{"formula": "triclinic Cl2 Nb1 Se2", "sg": "P-1", "case": "two-dimensional crystal, 1 layer thick", "xc": "rVV10", "cleavage energy E_cl [J m⁻²]": 0.3}
{"formula": "In2Te5(II)", "sg": "C2/c", "case": "sheet, 2 layers", "xc": "PET-MAD-S 1.6+D3(BJ) (machine-learned potential)", "cleavage energy E_cl [J m⁻²]": 0.3}